Ba4SiGeS4Se4 [Pm], -1.5% uniaxial strain along [010] by DFT-r2SCAN → atomic volume 29.2 Å³ per atom
ordered W0.5Mo0.5N [P3m1] by DFT-PBEsol → atomic volume 11.5 Å³ per atom